Simulation summary

cobalt (Co) [P6_3/mmc, #194], (0001) cleavage through a layer of substitutional Mg on Co sites, 4.78 Mg per nm² or 1 per 4 primitive cells of the plane, neutral cell, cut between atomic planes 1.98 Å apart / RPBE on rescaled PBEsol geometries (remark: the same calculation in PBEsol missed its lab check) / segregation energy per Mg atom from the bulk to the relaxed fracture surface (negative for an embrittler): -1.27 eV / relative change in relaxed cleavage energy compared with the pristine crystal: -24.4 %
rhodium (Rh) [Fm-3m, #225], (111) cleavage through a layer of substitutional Mg on Rh sites, 4.0 Mg per nm² or 1 per 4 primitive cells of the plane, neutral cell, cut between atomic planes 2.19 Å apart / r2SCAN+rVV10 on r2SCAN geometries (remark: the same calculation in r2SCAN missed its lab check) / segregation energy per Mg atom from the bulk to the relaxed fracture surface (negative for an embrittler): -0.52 eV / relative change in relaxed cleavage energy compared with the pristine crystal: -6.2 %